Calculated properties

amorphous Ga-Zn oxide (Ga:Zn = 1:2), O atom (bonded to 4 Zn; 2.78 Å from the defect) at an O vacancy with one H 3.9 Å away (charge -1; as H on metal; the missing O was bonded to 1 Ga and 3 Zn; the metals nearest to the vacant site are Zn at 1.5 Å, Zn at 1.6 Å, Zn at 1.8 Å, Zn at 2.0 Å and Zn at 3.3 Å)
functional: HSE06 on r2SCAN geometries
remark: such values missed their lab check; a learned potential made the glass; metals trap two of the electrons, and in HSE06 such forms are almost never as stable as charge +1
¹⁷O quadrupolar coupling constant C_Q: 3.22 MHz

gaseous MoH(CO)5, name: pentacarbonylhydridomolybdenum
functional: binary-encounter-Bethe (BEB) theory on G0W0 levels//ωB97X-D3(BJ)
remark: not checked against measurements
total ionization cross section at an incident electron energy of 70 eV: 20.8 Å²
total ionization cross section at an incident electron energy of 100 eV: 20.9 Å²
total ionization cross section at an incident electron energy of 200 eV: 17.5 Å²
total ionization cross section at an incident electron energy of 500 eV: 10.8 Å²
total ionization cross section at an incident electron energy of 1000 eV: 6.65 Å²